DFT results

| crystal | space group | system | functional | remark | result |
|---|---|---|---|---|---|
| SnHf2MoS8 | C2/m | neutral Li interstitial (Li_i), supercell of 24 atoms | r²SCAN | - | max. displacement of host atoms 0.119 Å |
| La3RuSn | - | (010)-oriented slab, around 7 Å in thickness, indices relative to the ordered structure's axes | HSE | - | calculated Eg 0.0 eV |
| La3Ni4Ga2 | C2/m | - | r²SCAN | - | density of states N(E) averaged over approximately EF ± 0.4 eV 0.731 states/eV per atom |
| (110) IrCo2Ni2Al5 surface | P4mm | 8.2 Å thin film | r2SCAN+rVV10 | doubtful: it includes the strain energy of another functional's geometry | surface energy γ 2.3 J/m² |
| Ga4AsSb3 | P-4m2 | neutral Cu interstitial (Cu_i), 32 atoms per supercell, pure elements as reference | DFT-LDA | - | formation energy 1.5 eV |
| Zn5Se2Te3 | Imm2 | - | r²SCAN | - | E_f -0.7 eV atom⁻¹ |
| Ti3S4Se2 | P3m1 | As-on-Se substitution (As_Se) (site 2 of 2), 1 out of 8 | r2SCAN+SOC | - | density of states N(E) averaged over approximately EF ± 0.4 eV 0.236 states/eV per atom |
| (10-10) UPtSn surface | P-62m | 6.3 Å thin film | PBEsol+D3(BJ)-ATM | - | net magnetic moment μ 0.9 μB per atom |
| Hf3PtS8 | P2/m | atomically thin sheet, 1L nanosheet | rVV10 | - | electron band mass 0.58 m0 |
| SiSbS3 | R-3 | - | rev-vdW-DF2 | - | photon energy at which the absorption coefficient reaches 10 μm⁻¹ 1.900 eV; reflectivity at 589 nm 40.77 %; extinction coefficient κ (λ = 589 nm) 0.812; refractive index at 193 nm 1.955; extinction coefficient κ (λ = 193 nm) 1.928 |
| Zn2VO4 | Imma | Li-on-Zn substitution (Li_Zn) (4-fold site), 1 out of 8 | r²SCAN | - | total spin magnetic moment of the cell 3 μ_B; largest on-site spin moment 0.730 μ_B |
| (11-20) GaB3N3P surface | P3m1 | 5.8 Å thin film | optPBE-vdW | - | EA 4.0 eV |
| SnSiO4 | P63mc | - | MS2 | - | E_f -2.1 eV atom⁻¹ |
| tavorite VPO4F | - | Fe-on-vanadium substitution (Fe_V), 1 out of 4 | Hartree-Fock | - | total spin magnetic moment of the cell 7 μ_B; largest on-site spin moment 4.679 μ_B |
| BaPdCl4 | Pbcn | Sb-on-Pd substitution (Sb_Pd), 1 out of 4 | r²SCAN | - | energy of substitution 0.0 eV |
| (100) AmOCl surface | P4/nmm | 5.9 Å thin film | GGA-PBEsol | doubtful | density of states N(E) averaged over approximately EF ± 0.2 eV 1.385 states/eV per atom; degree of spin polarisation around EF 100 % |
| GeBiGaTe4 | C2/m | atomically thin sheet, 2L | rVV10 | doubtful: the cells may differ in a second way, such as a distortion that only some of them made, so their differences needn't come from the stated change | energy of cleavage 0.1 J/m² |
| In5GaP2As4 | P3m1 | neutral antisite As on the P sublattice (As_P) (next to 3 Ga and 1 In), 48 atoms per supercell, pure elements as reference | PET-OMat-S (machine-learned potential) | - | formation energy -0.1 eV |
| Cu3PS2Se2 | Pmn21 | - | HSE03 | - | calculated largest gap near EF 1.399 eV; calculated E_LUMO − E_HOMO 1.399 eV |
| (100) La2WO6 surface | Pmn21 | 11.0 Å thin film | PET-OMAD-S (machine-learned potential) | - | surface energy γ 0.6 J/m² |
| Cd3ZnSn2O8 | Pm | neutral Sn vacancy (V_Sn) (site 2 of 2), 28 atoms per supercell, pure elements as reference | HSE | doubtful: it includes the strain energy of another functional's geometry | formation energy 11.7 eV |
| Sc5SiTe5 | P-1 | neutral Sc vacancy (V_Sc) (site 2 of 3), supercell of 33 atoms | GGA-PBEsol | - | density of states N(E) averaged over approximately EF ± 0.4 eV 0.257 states/eV per atom |
| LaTa2N4 | Cmcm | Hf substituting for La, 1 in 6 | HISS | - | density of states N(E) averaged over approximately EF ± 0.4 eV 0.130 states/eV per atom |
| beta′-MoO3 | P21/c | Ni-on-Mo substitution (Ni_Mo) (site 1 of 2), 1 out of 8 | r²SCAN | - | energy of substitution 9.4 eV |